{"formula": "Pt4ZnCuAl2", "sg": "Cmmm", "xc": "PBEsol", "density of states within about 0.2 eV of the Fermi energy [states/eV per atom]": 0.212, "modulus of rigidity (Hill average) [GPa]": 87.40, "isotropic Young's modulus in the Voigt–Reuss–Hill (VRH) scheme [GPa]": 230.9, "polycrystalline Poisson's ratio ν (Hill average)": 0.321, "speed of sound (longitudinal, polycrystalline) [km/s]": 4.789, "transverse sound velocity vt of the polycrystalline aggregate [km/s]": 2.459}
{"formula": "As2 Ba2 O1 Zn2", "sg": "I4/mmm, tetragonal", "xc": "r2SCAN", "density of states within about 0.2 eV of the Fermi energy [states/eV per atom]": 0.190, "modulus of rigidity (Hill average) [GPa]": 20.71, "isotropic Young's modulus in the Voigt–Reuss–Hill (VRH) scheme [GPa]": 53.13, "elastic stiffness coefficient c11 [GPa]": 83.15, "elastic stiffness coefficient c12 [GPa]": 60.44, "elastic stiffness coefficient c13 [GPa]": 14.43}